First-principles data

| Crystal | Case | Functional | Remark | Result |
|---|---|---|---|---|
| free-standing (110) slab of monoclinic (P21/c) Hf0.5Zr0.5O2 with 8 cation layers | interleaved Hf and Zr planes, both faces modified with 1 NH-for-O replacement(s) each per 38 Å² cell | r2SCAN+rVV10 | not checked against measurements; sensitive to the arrangement of H | average bond length of 3-fold cation-coordinated NH at the termination with the higher vacuum level 2.22 angstrom; average net Bader charge of NH with 3 cation neighbors at the higher-vacuum-level surface -1.20 e; ⟨M–O⟩ bond length of 2-coordinated O at the higher-vacuum-level termination 1.98 angstrom; mean Bader charge q_B of oxygen with 2 cation neighbours at the face where the vacuum level is higher -1.26 e; ⟨M–O⟩ bond length of 3-coordinated O at the higher-vacuum-level termination 2.10 angstrom; mean Bader charge q_B of oxygen with 3 cation neighbours at the face where the vacuum level is higher -1.32 e |
| slab model of the tetragonal ZrO2 (112) surface (P42/nmc, free-standing, 8 cation layers) | O exchanged for NH on both surfaces at 3 per 37 Å² each, indexed to lattice parameters 3.6, 3.6 and 5.2 Å | r2SCAN+rVV10 | not checked against measurements | mean cation–NH bond distance for 3-fold coordinated NH at the surface 2.28 angstrom; mean net Bader charge of NH bridging 3 cations at the surface -1.22 e; mean cation–NH2 bond distance for 2-fold coordinated NH2 at the surface 2.40 angstrom; mean net Bader charge of NH2 bridging 2 cations at the surface -0.68 e; average metal–oxygen bond distance for surface O bonded to 3 cations 2.14 angstrom; ⟨q_Bader⟩ of surface O_3c -1.34 e |